Calculated properties

formula	symmetry	method	remark	E_f [eV atom⁻¹]
PbZnS2	P-6m2	r2SCAN+rVV10	doubtful: it includes the strain energy of another functional's geometry	-0.6
WNbGe2Si2	Amm2	PET-OMAD-S (machine-learned potential)	-	-0.3
BaSrGe2O6	P4/mmm	SevenNet-0 (machine-learned potential)	-	-2.2
PbTiO2Te	P4mm	MS2	doubtful: it includes the strain energy of another functional's geometry	-1.6